Calculated properties

| Compound | Symmetry | Theory | Formation energy [eV/atom] | experimental value |
|---|---|---|---|---|
| hexagonal VB2 | - | SCAN | -0.73 | formation enthalpy = -203.76 kJ/mol (298 K) |
| In2 N3 Sc1 | Cmc21 | PET-OMat-S+D3(BJ) (machine-learned potential) | -0.62 | - |
| Hf1 P1 Pt1 Si1 | P4/nmm | PET-OMAD-S (machine-learned potential) | -0.70 | - |
| ScLuO3 | R-3c | MACE-MPA-0 (machine-learned potential) | -3.55 | - |